Formula; Space group; Case; Method; Remark; Result
Ag2CdSnTe4; I-42m; +1% uniaxial deformation along [001]; PBEsol; -; "energy relative to the unstrained structure 0.223 meV/atom; uniaxial stress σ (positive in tension) 0.231 GPa"
NbWCoCu; Pmm2; in the NbWIrCu lattice; WC; -; "density of states within about 0.2 eV of the Fermi energy 0.841 states/eV per atom; Fermi velocity averaged over the Fermi surface 3.093 10⁵ m/s"
Ag2HgSnS2Se2; P1; P1 order with 67% unlike pairs; r²SCAN; -; "D_calc 5.952 g/cm^3; mean NN distance 2.492 angstrom; unit-cell parameter a 7.425 angstrom; lattice constant b 8.277 angstrom; lattice parameter c 11.11 angstrom"
Pb2CdSnTe4; F222; -; AM05; -; density of states within about 0.4 eV of the Fermi energy 0.083 states/eV per atom
InSeBr; P3m1; -; rev-vdW-DF2; -; average volume per atom 28.5 Å³ per atom
HfTiPt2Cu2In2; I-4; in the HfTiNi2Cu2In2 lattice; BEEF-vdW; -; density of states within about 0.4 eV of the Fermi energy 0.515 states/eV per atom
WS2; -; sheet, +1% biaxial strain in its plane; PBEsol; -; computed direct gap Eg,dir 1.799 eV
Rb2Ge3Te5; C2/m; -; N12; doubtful: it includes the strain energy of another functional's geometry; heat of formation -0.36 eV atom⁻¹